Computed values

rev-vdW-DF2 gives atomic Cu adsorbed on Al-terminated θ-CuAl2(001) precovered with 9.6 Cl per nm² (slab cell with a surface area of 1.46 nm²) (remark: this method missed its lab check on clean surfaces; the surface itself rearranges; the layer rearranges into a lower form than its reference; an adsorbed atom has sunk below the surface; an adsorbed state may be short-lived; may include a further rebuilding of the surface) a formation energy with solid elemental Cu as reference of -0.34 eV and a ΔΔE_ads vs. clean surface (positive = weaker binding) of -0.74 eV.
DD-PBE0 gives the N_O defect in a-Ga-Zn-O (Ga/Zn = 1/5) (oxygen position formerly bound to four zinc atoms at 1.82, 2.05, 2.12 and 2.18 Å, Fermi level at the bottom of the conduction band, relative to half a molecule each of N2 and O2) (remark: a learned potential made the glass; not checked against measurements, and a related check on crystals missed; one site in one model) a formation energy at charge +1 of 6.58 eV and a formation energy at charge -1 of 3.06 eV.
RPBE//rev-vdW-DF2 predicts that cyclo[C(CH2CH3)CH2CH2CHCH] adsorbed on Ru/Si-terminated CsCl-type RuSi(110) (remark: the same calculation in rev-vdW-DF2 missed its lab check) has a formation energy ΔEf with respect to gaseous CH4 and H2 of 7.99 eV.
HSE06 gives the peroxide state of self-trapped holes (charge +2) in amorphous Ga-Zn oxide with cation ratio Ga:Zn = 1:2 (EF at the conduction band minimum, pristine-film reference, on atoms within a few Å of an O site with states at the VBM (original first shell: 1 Ga at 1.82 Å, 2 Zn at 1.90 and 1.92 Å)) (remark: a learned potential made the glass; not checked against measurements, and a related check on crystals missed; one site in one model) a formation energy at charge +2 of 3.82 eV.